Calculated properties

ZnSiO3 (110) [C2/c] with a HfGeO4 (001) [I4_1/a] overlayer by r2SCAN+rVV10 with HSE06 band edges -> valence offset (film less substrate) 0.428 eV, conduction offset (film less substrate) 1.12 eV
Ga2AsP (100) [P-4m2] [zincblende (110)]/CuGaSe2 (110) [I-42d] stack by r2SCAN+rVV10 -> work of separation 1.56 J/m², shortest distance across 2.21 Å, interface dipole -0.0373 eV
Si (110) covered by TiSi by r2SCAN with HSE06 band edges -> electron barrier 0.407 eV, hole barrier 0.712 eV
Ti6Ge2C (P-3m1), (01-11) surface by r2SCAN meta-GGA -> work function 3.99 eV